Computed values

[optB88-vdW] In1 N7 Sc6 (space group R-3m, no. 166), -3% uniaxial strain along [11-20], other dimensions held (remark: doubtful: the gap is so narrow that the bands may be crossed or inverted): calculated band gap = 0.12 eV